First-principles data

formula, symmetry, method, remark, result
BaCuGe3, #107, r2SCAN, -, density of states within about 0.2 eV of the Fermi level 0.193 states/eV per atom; shear modulus (Hill average) 38.45 GPa; Young's modulus (Hill average) 96.57 GPa; elastic constant C11 103.5 GPa; elastic constant C12 61.98 GPa; elastic constant C13 38.76 GPa
CaTa2O6, #123, WC, doubtful, electron effective mass 0.41 electron masses